r2SCAN+rVV10+SOC predicts that C8H8I4 (space group P21/c) has an electron band mass of 1.70 m₀.